We ran r²SCAN ΔSCF on r²SCAN+rVV10 geometries on a surface In atom (bonded to 3 P, and to Cl of the adsorbate; 0.5 Å below the adsorbate-free surface's top heavy atom) beside intact adsorbed SiMe3Cl on bare, unpassivated (110) InP (areal coverage of 0.68 per square nanometer) (remark: its lab check passed, but had no case like this; its calibration, in a metal, may not carry over) and found that its In 3d5/2 core-level binding energy (CLBE, from the surface's pre-adsorption vacuum level, aligned to one measured peak) is 449.46 eV.